Task: estimate the PBE+U result for trigonal VTa2Ba3O9 (space group P-3m1, trigonal).
Answer: unit-cell edge length a 5.838 angstrom and lattice parameter c 7.185 angstrom

Task: estimate the GGA-PBEsol result for cubic Co4VTa (space group F-43m, cubic).
Answer: unit-cell edge length a 6.530 angstrom, calculated density 11.15 g/cc, mean NN distance 2.436 angstrom, shortest V–neighbor distance in the first coordination shell 2.706 angstrom and longest V–X distance (X = first-shell neighbor) 2.828 angstrom